First-principles data

At the GGA-PBEsol level, RP Sr2TiO4 ((001) film at -2% biaxial strain, space group I4/mmm, the ideal Ruddlesden-Popper cell's axes a ≤ b) (remark: not checked against measurements) shows a lattice constant a of 3.795 Å, a lattice constant b of 3.795 Å, a lattice constant c of 12.670 Å, a volume per formula unit of 91.22 Å³ and a mean bond angle at the anions that join octahedra of 180.0 degrees.